Computed values

* alpha-cristobalite SiO2 (101) surface carrying 4.9 × 10¹⁴ single silanols/cm², gain peak (mostly the O-C stretch of CH3 bonded to O) in the infrared difference spectrum (after less before, reacting groups only, field normal to the surface, 20 cm-1 line width) of the step O-H* + Hf(OMe)4 → O-Hf(OMe)3* + MeOH, 1.6 nm² cell: r2SCAN+rVV10 (remark: not checked against measurements; the product may have lower forms) height-matched single-line IR intensity gained per simulation cell 170 km/mol
* otherwise hydrogen-covered silicon (110) face, gain peak (mostly the Si-H stretch of SiH bonded to three Si) in the infrared difference spectrum (after less before, reacting groups only, field normal to the surface, 20 cm-1 line width) of the step Cl* + H* → HCl(g) (at two bonded surface atoms (Si-Cl and Ge-H)), 1.3 nm² cell: r2SCAN+rVV10 (remark: not checked against measurements; this method's intensities are noisy on Si and Ge, and weak ones by twofold or more; the product may have lower forms) height-matched single-line IR intensity gained per simulation cell 28 km/mol
* Ge(100)-(2×1), with one OH and one H on each dimer, and every OH on the same side of the row, gain peak (mostly the antisymmetric C-H stretch of CH3 bonded to C; the lower in wavenumber of 2 such) in the infrared difference spectrum (after less before, reacting groups only, field normal to the surface, 20 cm-1 line width) of the step O-H* + Hf(NEtMe)4 → O-Hf(NEtMe)3* + HNEtMe, 1.3 nm² cell: r2SCAN+rVV10 (remark: not checked against measurements; this method's intensities are noisy on Si and Ge, and weak ones by twofold or more; the product may have lower forms) height-matched single-line IR intensity gained per simulation cell 13 km/mol